compound & space group & case & theory & conduction-band effective mass [m_0] \\
\hline
ordered Hf₀.₇₅Zr₀.₂₅O₂ & #166 & at 5 gigapascals & DFT (PBEsol) & 0.97 \\